DFT results

shandite-type Ni$_3$Sn$_2$S$_2$ (space group R-3m, #166), As$_\text{Sn}$ (8-fold site), doped with 25% arsenic by revTPSS -> density of states within about 0.4 eV of the Fermi level 0.452 states/eV per atom